Computed values

With r2SCAN, we obtain for Ba2Zn5In (space group Cmcm) a Vzz at the In nucleus of 10.5 ×10²¹ V/m², an EFG asymmetry (In) of 0.06, an In quadrupolar coupling magnitude of 197 MHz and a maximum indium nuclear quadrupole resonance (NQR) frequency of 32.8 MHz.
Calculations on rubidium indium sulfide (Rb4In2S5) (space group P-1, #2) with r2SCAN+rVV10 shifted to the HSE06 gap yield an index of refraction at 589 nm along a principal axis tilted 16° from a of 2.02, a refractive index at 589 nm nearly normal to the ac plane of 2.04 and a 589 nm refractive index for polarization 36° off the c-axis of 2.12.
Calculations on lanthanum vanadium nitride (La2VN3) (space group Immm, #71) with r2SCAN yield a magnetic moment per atom of 0.0 Bohr magnetons per atom.
Calculations on CuVF6 (space group I4/mmm) with HSE06 yield a maximum magnitude of the atomic-sphere moment μ(Cu) of 0.85 Bohr magnetons and a maximum magnitude of the atomic-sphere moment μ(V) of 0.75 Bohr magnetons.
With r2SCAN+rVV10, we obtain for TeSe2 (space group R-3m, #166) (remark: elastically unstable) a density of 5.17 g/cm^3.
Calculations on C9H9N5O3 (space group Cc, #9) with r2SCAN+rVV10 yield a shear modulus of elasticity of 3.9 GPa, an E-modulus of 10.9 GPa, a Poisson's coefficient ν of 0.39, a density of 1.55 g/cm^3, a bulk modulus of 15.3 GPa and an elastic anisotropy index Aᵁ of 3.4.
With r2SCAN, we obtain for SrAg2AlS4 (space group I222) a heat of formation of -1.1 eV per atom.
With r2SCAN+rVV10, we obtain for lithium promethium holmium telluride (Li4PmHo3Te8) (space group R-3m, #166) a first-neighbor distance r(Li–Te) of 2.99 Å, a first-neighbor distance r(Ho–Te) of 3.06 Å and a first-neighbor distance r(Pm–Te) of 3.12 Å.